Simulation summary

When the vacancy-H pair (V_Zn–Hᵢ) in wurtzite zinc oxide (charge -1, atom: Zn with 4 O at 1.90 to 2.04 Å, 3.1 Å from the defect) is calculated with r2SCAN, the Bader charge of Zn (ground state) is 1.27 e and the change in the Bader charge of Zn (from the perfect crystal) is 0.00 e. When a surface Zn atom (bonded to 3 O, and to F of the adsorbate; 1.6 Å below the adsorbate-free surface's top heavy atom) beside intact adsorbed WF6 on clean surface of InGaZnO₄ in the amorphous phase (coverage 0.86 per nm²) is calculated with r²SCAN on r²SCAN+rVV10 geometries (remark: one small patch, and a learned potential made the glass; partly dissociated, with a bond stretched by over 18%; a bond of the surface opens), the Bader charge of Zn (ground state) is 1.38 e and the Bader charge of Zn (with the core hole, counting its charge) is 1.98 e.